Computed values

* NaGaTe2 (space group I4/mcm): r2SCAN+rVV10 rigidity modulus 10 GPa, E-modulus 28 GPa